Q: What does r2SCAN meta-GGA give for Zr3CdH (space group Pm-3m)?
A: The reflectance at a wavelength of 450 nm is 43 %, the reflectance at a wavelength of 550 nm is 50 %, the reflectance at a wavelength of 633 nm is 65 % and the reflectance at a wavelength of 650 nm is 65 %.

Task: estimate the r²SCAN+rVV10 result for C₂₆H₃₀O₁₉ (space group C2, No. 5).
Answer: ΔEf -0.54 eV per atom

Q: What does r²SCAN+rVV10 give for FrFeS2 (space group C2/c)?
A: The zz component of the Fr electric-field-gradient tensor in its principal axis system is -7.89 ×10²¹ V/m², the EFG asymmetry parameter η at the Fr site is 0.99, the zz component of the Fe electric-field-gradient tensor in its principal axis system is -1.71 ×10²¹ V/m², the EFG asymmetry parameter η at the Fe site is 0.41, the zz component of the S electric-field-gradient tensor in its principal axis system is -4.68 ×10²¹ V/m² and the EFG asymmetry parameter η at the S site is 0.14.

Q: What does r2SCAN meta-GGA give for SrIr₂In₉ (space group P6/mmm, No. 191)?
A: The occupation n_5d per Ir atom is 8.1, the normalized first moment of the occupied Ir 5d projected density of states about EF is -3.19 eV, the occupation n_5s per In atom is 1.1, the normalized first moment of the occupied In 5s projected density of states about EF is -6.02 eV, the occupation n_5p per In atom is 2.1 and the normalized first moment of the occupied In 5p projected density of states about EF is -3.67 eV.

Q: What does r²SCAN+U give for Cr(SO₄)₂ (space group P1, No. 1)?
A: The band gap pressure coefficient is 10.7 meV/GPa, the calculated V(dE_g/dV) is -0.50 eV, the calculated direct band gap deformation potential ∂Eg,dir/∂ln V is -0.57 eV, the log-log slope of magnetic moment versus volume is 0.69 and the bulk modulus is 46.2 GPa.

Task: estimate the r²SCAN+rVV10 result for Rb₂AgH₃ (space group Fmmm, No. 69).
Answer: zz component of the Ag electric-field-gradient tensor in its principal axis system 34.0 ×10²¹ V/m² and EFG asymmetry parameter η at the Ag site 0.17

Task: estimate the r2SCAN meta-GGA result for Au4InBiSb2 (space group I4/mmm).
Answer: ε1 at 633 nm -27 and absorptive part ε2 of the complex permittivity for 633 nm light 22

Task: estimate the r²SCAN+U result for Eu2NiO4 (space group I4/mmm).
Answer: V/N 12.3 Å3/atom

Task: estimate the r2SCAN meta-GGA result for Ca₂Zn₄InGe₃ (space group P4̄m2, No. 115).
Answer: L* value 76, CIE 1976 a* coordinate 1, b* value -6 and colour coordinate C* (CIELAB) 6

Task: estimate the r2SCAN meta-GGA result for LaHg₂ (space group P6/mmm, No. 191).
Answer: mean La spin magnetic moment including the spin polarization it induces 0.22 μ_B

Task: estimate the r2SCAN meta-GGA result for Zr₂GeAs (space group R3̄m, No. 166).
Answer: average Bader charge of Zr 1.64 e, average Bader charge of Ge -1.66 e and average Bader charge of As -1.61 e

Q: What does r²SCAN + spin-orbit coupling give for C₁₆H₁₃NO₅S₂Se (space group P2₁, No. 4)?
A: The valence-band spin splitting is 0.00 meV and the spin splitting of the conduction band is 0.00 meV.

Task: estimate the r²SCAN+U result for Li₅Ni₃Ti₂O₁₀ (space group P1̄, No. 2).
Answer: mean Bader atomic volume of lithium 2.9 Å3, mean Bader atomic volume of nickel 8.1 Å3, mean Bader atomic volume of titanium 6.7 Å3 and mean Bader atomic volume of oxygen 12.4 Å3

Q: What does r2SCAN meta-GGA give for Zr₄Pt (space group I4/m, No. 87)?
A: The interband contribution to ε2 at 3 eV is 13 and the interband contribution to ε2 at 5 eV is 11.

Task: estimate the r2SCAN meta-GGA result for ScCuBi2 (space group P4/nmm).
Answer: V/N 22.9 Å3/atom

Task: estimate the r²SCAN+rVV10 result for CdPaCl₆ (space group R3̄, No. 148).
Answer: n-type DOS effective mass 2.3 m_e, NC (300 K) 8.8e+19 cm^-3, gap to the next-higher conduction band in the same spin channel 0.21 eV, separation between the spin-up and spin-down conduction band minima 0.25 eV, hole density-of-states effective mass 27 m_e and effective density of states at the valence band edge at room temperature 3.6e+21 cm^-3

Q: What does HSE06 hybrid DFT give for C16H18RuS2 (space group P-1)?
A: The calculated Eg^dir is 2.94 eV and the calculated band-gap energy (incl. SOC) is 2.91 eV.

Q: What does r2SCAN meta-GGA give for ZrPd₈Ga₂ (space group C2/m, No. 12)?
A: The L* value is 79, the CIE 1976 a* coordinate is 0.00, the b* value is -1 and the colour coordinate C* (CIELAB) is 1.

Task: estimate the r²SCAN+U shifted to the HSE06 gap result for CrVO₃ (space group P1, No. 1).
Answer: n(0) 2.33, clamped-ion dielectric permittivity ε(∞) 5.42, n(589 nm) 2.46, Δn (long-wavelength limit) 0.041, birefringence at 589 nm 0.082 and direct absorption onset at α = 1 μm⁻¹ 2.67 eV

Q: What does r2SCAN meta-GGA give for Rb4MgCdPb2 (space group C2/m)?
A: The effective mass of electrons is 0.22 m_e.

Q: What does r²SCAN+U give for UV₃O₁₀ (space group P1̄, No. 2)?
A: The elastic tensor component C44 is 40.6 GPa, the elastic tensor component C55 is 38.9 GPa, the elastic tensor component C66 is 86.4 GPa, the elastic tensor component C14 is 0.4 GPa, the elastic tensor component C15 is 6.0 GPa and the elastic tensor component C16 is 5.5 GPa.

Q: What does r2SCAN meta-GGA give for Sr2MgGa3Sn4 (space group P-4m2)?
A: The NN Ga–Sn separation is 2.67 Å, the NN Mg–Sn separation is 2.87 Å and the NN Sr–Sn separation is 3.65 Å.

Q: What does r²SCAN+U give for La₂ZnFeO₆ (space group R3̄, No. 148)?
A: The mass per unit volume is 6.86 g/cm3.

Q: What does r²SCAN+U give for CuNiF₅ (space group Immm, No. 71)?
A: The effective mass of electrons is 7.90 m_e.

Task: estimate the r2SCAN meta-GGA result for Ti₂Pd₂Zn₃ (space group C2/m, No. 12).
Answer: bare intraband plasma frequency ħω_p 2.57 eV, first (lowest) plasmon energy 13.09 eV, plasmonic quality factor −ε1/ε2 at 633 nm 0.08, fraction of incident sunlight absorbed by an opaque specimen 45 %, visible light transmission (VLT) through a 10 nm film 26 % and width of the hyperbolic region 0.00 eV

Task: estimate the r2SCAN meta-GGA result for V₂Ga₅ (space group P4/mbm, No. 127).
Answer: interband contribution to ε2 at 3 eV 20 and interband contribution to ε2 at 5 eV 14

Q: What does r2SCAN meta-GGA give for Lu3Os4Si13 (space group Pm-3n)?
A: The interband contribution to ε2 at 0.5 eV is 31, the interband contribution to ε2 at 0.75 eV is 26, the interband contribution to ε2 at 1 eV is 19, the interband contribution to ε2 at 1.25 eV is 15, the interband contribution to ε2 at 1.5 eV is 14 and the interband contribution to ε2 at 2 eV is 20.

Task: estimate the r²SCAN+rVV10 result for Fr3O4At (space group Imm2).
Answer: zz component of the At electric-field-gradient tensor in its principal axis system -62.2 ×10²¹ V/m² and EFG asymmetry parameter η at the At site 0.08

Task: estimate the r2SCAN meta-GGA result for ZnSc₃N₂ (space group P6₃/mmc, No. 194).
Answer: resistivity–mean free path product along the worst axis 62.7 ×10⁻¹⁶ Ω m² and spin polarisation of the current 18 %

Task: estimate the r2SCAN meta-GGA result for Zr2In (space group C2/m).
Answer: absorption cross section per particle volume (C_abs/V) for a small sphere immersed in water, 400 to 700 nm 12 μm²/μm³ and absorption cross section per particle volume (C_abs/V) for a small sphere immersed in water, 700 to 1350 nm 4.5 μm²/μm³

Task: estimate the r²SCAN+U result for Sr2CoScO6 (space group C2/m).
Answer: ΔEf -2.56 eV per atom

Task: estimate the r2SCAN meta-GGA result for Rb₃Na₂RhF₉ (space group P3̄m1, No. 164).
Answer: occupation n_4p per Rb atom 6.0, VBM-referenced center of mass of the occupied Rb 4p partial DOS -7.98 eV, occupation n_4d per Rh atom 6.6, VBM-referenced center of mass of the occupied Rh 4d partial DOS -3.54 eV, occupation n_2p per F atom 5.7 and VBM-referenced center of mass of the occupied F 2p partial DOS -2.62 eV